Simulation summary

reconstructed a-InGaZnO₄ surface with OH, where F has displaced OH at 3.4 per square nanometre, recoil ejection of InF from the surface, kick along the outward surface normal applied to InF as a unit, 4 In-O and 1 In-F surface bonds, In 1.99 Å beneath the topmost atom, 1.16 nm² supercell, T = 0 K
functional: r²SCAN
remark: a learned potential made the glass
mean length of its In-O bonds to the surface (before the kick): 2.21 Å
length of its In-F bond to the surface (before the kick): 2.19 Å
In-F bond length within the group (before the kick): 2.01 Å
total Bader charge of the group (before the kick): 1.27 e
Bader charge of the kicked In (before the kick): 2.01 e
mean Bader charge of the F bonded to it (before the kick): -0.74 e